DFT results

When NbV3O10 in Pm is calculated with r²SCAN+D3(BJ)-ATM, the ΔE$_f$ is -2.5 eV per atom.
We ran HSE06 on ZrTiHf$_2$O$_8$ in C222, #21 (remark: doubtful: it includes the strain energy of another functional's geometry) and found that its ΔE$_f$ is -3.6 eV per atom.
We ran PBEsol on BeZn$_3$TeS$_3$ in Cm, #8 and found that its ΔE$_f$ is -0.7 eV per atom.
We ran PET-MAD-S 1.6 (machine-learned potential) on NbVRu in I4mm, #107 and found that its ΔE$_f$ is -0.3 eV per atom.
When ZnPb3S3Se in R3m is calculated with HSE06, the ΔE$_f$ is -0.5 eV per atom.
We ran rVV10 on NiSc$_2$S$_4$ in C2/m, #12 (remark: not the ground state) and found that its ΔE$_f$ is -1.5 eV per atom.
When GeBi2Te4 (R-3m) is measured, the formation enthalpy is -149.8 kJ/mol, or -0.2218 eV/atom (298 K, EMF). When GeBi$_2$Te$_4$ in R$\bar{3}$m, #166 is calculated with optB88-vdW (remark: doubtful: it includes the strain energy of another functional's geometry), the ΔE$_f$ is -0.2 eV per atom.
We ran r2SCAN on MnCoIrSn in Pmmm (remark: doubtful: it relaxed to a cell whose proportions differ from the given one's by over 8%) and found that its ΔE$_f$ is -0.2 eV per atom.